r²SCAN predicts that Mg3HfZr2N6 in C2/m has a ratio of bulk modulus to shear modulus of 1.40, a vl of 7.71 km s⁻¹, a transverse acoustic velocity of 4.66 km s⁻¹, a vm of 5.15 km s⁻¹, a characteristic Debye temperature Θ of 682 K and a κ_min of 1.9 W m-1 K-1. r²SCAN predicts that CaYSc2Se4 in P2/m has an elastic tensor component C46 of 24.0 GPa.